## interstitial H in a stack of orthorhombic Hf0.5Zr0.5O2 between TiN(111) electrodes, interface 1, 1.8 Å from the electrode's surface plane, 6.3×10¹³ /cm²
DFT-HSE06 results
remark: one site in one model; the oxide holds a little charge at the Fermi level; run without spin; only its sign was checked against measurements
electron barrier shift (positive for an increase in effective work function): 0.00 eV

## glassy InGaZnO$_4$, Ga atom (neighbours O at 1.82, 1.84, 1.84 and 1.90 Å; nearest metal In at 3.01 Å; 2.5 Å from the defect) at interstitial H (charge +1; as a hydroxyl; nearest metals Ga at 2.5 Å, Zn at 2.5 Å, Zn at 2.7 Å, Ga at 2.8 Å and Ga at 3.0 Å)
HSE06 ΔSCF on r2SCAN geometries results
remark: not checked against measurements; a learned potential made the glass; includes a lasting rearrangement of the glass; without the cell's charged background, about 0.2 eV higher per unit of positive charge
Ga 2p chemical shift in binding energy, referenced to the average of all Ga sites in the defect-free film: 0.24 eV

## an isolated pair of neutral He and Os atoms, lowest electronic state found, relative to the separate atoms
scalar-relativistic MP2 results
remark: not checked against measurements
interaction energy at a separation of 0.35 Å: 685.9 eV
interaction energy at a separation of 0.4 Å: 483.7 eV
interaction energy at a separation of 0.45 Å: 347.3 eV
interaction energy at a separation of 0.5 Å: 253.1 eV

## W native oxide, modeled as a-WO$_3$ with 4.1 OH/nm², reaction RuCp2 → Ru(C5H5)* + C5H5* (RuCp2 = bis(cyclopentadienyl)ruthenium), 1.46 nm² slab cell, gas phase at 10 Pa
transition-state theory on HSE06-D3(BJ)//r2SCAN+rVV10 results
remark: r2SCAN+rVV10 missed its lab check on sticking probabilities; an upper limit; from a constrained structure, not a true saddle; one patch of a glass that a learned potential made; with estimated vibrations
log10 of the first-order rate constant for reaction of the adsorbed species, in s⁻¹, at 250 °C: -21.8

## wz-AlN with a cation-site Gd concentration of 16.7%, (0001) thin film under -2% biaxial strain, one quasirandom Al$_{40}$Gd$_8$N$_{48}$ supercell
DFT-r2SCAN results
remark: the same calculation in r2SCAN+rVV10 missed its lab check
piezoelectric coupling coefficient k$_t$^2: 3.8 %

## initially clean Ir(111) after adsorption of 7.9 I atoms per nm², removal of one surface atom as IrI(g), in-plane supercell area: 0.76 nm2
RPBE//r2SCAN+rVV10 results
remark: not checked against measurements; an upper bound
E$_{removal}$ (easiest site found, any ligands from the surface): 4.57 eV

## columbium (Nb) (space group Im-3m, cubic), freestanding nanowire (growth direction [100], diameter 0.65 nm), 6-atom repeat unit
DFT-r2SCAN results
remark: magnetic here, unlike the bulk, perhaps spuriously; functionals differ widely on its moments; its moments gain little, and may vanish with more k-points
density of states at the Fermi level: 0.766 states/(eV atom)

## amorphous oxide of In and Zn in the atomic ratio 1:3, Zn atom (bonded to 4 O; 1.68 Å from the defect) at an O vacancy (charge +2; the missing O was bonded to 3 In and 1 Zn; nearest metals Zn at 1.7 Å, In at 2.6 Å, In at 2.7 Å, In at 2.8 Å and Zn at 3.2 Å)
LAK on r2SCAN geometries results
remark: such values missed their lab check; a learned potential made the glass; includes a lasting rearrangement of the glass
nuclear quadrupole coupling constant C_Q of ⁶⁷Zn: 26.4 MHz

## reaction Mo((CH3)3CN)2(N(CH3)2)2* → Mo((CH3)3CN)(N(CH3)2)2* + (CH3)3CN* on Mo(110) precovered with 2.3 (CH3)3CN per nm², periodic surface cell of 1.75 square nanometres
harmonic transition-state theory on RPBE//rev-vdW-DF2 results
remark: may be too fast, as any rise to the separated fragments isn't counted
log10 of the reactive sticking probability at 300 °C, assuming no blocking by the layer: -56.3

## reaction CoH$_2$Cl(g) + e⁻ → CoH$_2$⁻(g) + Cl(g)
PBE0-D3(BJ)//ωB97X-D3(BJ) results
remark: not checked against measurements; a ground state's spin is unsure; a species has a lower, rearranged form
reaction threshold energy from thermochemistry at 0 K: 0.76 eV

## gas-phase reaction MoOCl4 → MoCl4 + O
a collision-limit estimate on CCSD(T)//PBE0-D3(BJ) with Lindemann falloff results
remark: not checked against measurements
upper-limit log10 k (k in s⁻¹) at 300 °C with 100 Pa of N$_2$ as bath gas: -24.0

## zinc-blende boron monophosphide (space group F-43m, cubic), Zr$_{\mathrm{B}}$, defect charge +1, Zr in a relaxed off-site position, scattering by free carriers excluded
HSE06 (partly with r2SCAN force constants) + T-matrix and Boltzmann transport results
remark: the same calculation in r2SCAN missed its lab check on dopants that give free carriers; from a small supercell, whose images affect the defect strongly
critical defect density n$_c$ for a 10% loss of lattice thermal conductivity (LTC) at 300 K: 8.9e+17 per cm³
critical defect density n$_c$ for a 50% loss of lattice thermal conductivity (LTC) at 300 K: 1.8e+19 per cm³

## α-Al2O3 (space group R-3c), Be on Al's site, in its lowest form at each charge
DD-r2SCAN results
remark: not checked against measurements
V$_{rel}$ (q = -1, E$_F$ = VBM): -0.2 Å3
V$_{rel}$ (q = -1, E$_F$ = CBM): -8.3 Å3
sensitivity of the defect formation energy to biaxial tensile strain in the (001) plane, charge state -1, electron chemical potential at the VBM: -20 meV/%
strain derivative of the defect formation energy under uniaxial tension along [100], charge state -1, Fermi level at the VBM: -7 meV/%

## gaseous [AlH2(OEt)]2
PBE0-D3(BJ) results
electric dipole moment: 0.07 D
highest occupied molecular orbital eigenvalue, ε$_{HOMO}$: -7.54 eV
calculated HOMO-LUMO separation: 7.13 eV
zero-point correction: 450.8 kJ/mol
entropy at 298 K and standard pressure: 459 J/(mol K)
harmonic wavenumber of the most intense infrared absorption: 1900 cm-1

## the reaction WCl2* + H* → WCl* + HCl* on Si-terminated tetragonal WSi2(112)
optB88-vdW//rev-vdW-DF2 results
remark: the same calculation in rev-vdW-DF2 missed its lab check
E$_{act}$ vs. separately adsorbed reactants: 1.69 eV

## bare Ru(0001), reaction Et* + H* → C2H6 (ligand's removal by adsorbed hydrogen; following C2H6 → Et* + H*), 1.01 nm² cell
transition-state theory on r2SCAN+rVV10 results
remark: not checked against measurements
common logarithm of the reaction rate constant over the barrier (s⁻¹) at T = 100 °C: 0.7
common logarithm of the reaction rate constant over the barrier (s⁻¹) at T = 200 °C: 3.6
common logarithm of the reaction rate constant over the barrier (s⁻¹) at T = 300 °C: 5.4
common logarithm of the reaction rate constant over the barrier (s⁻¹) at T = 400 °C: 6.7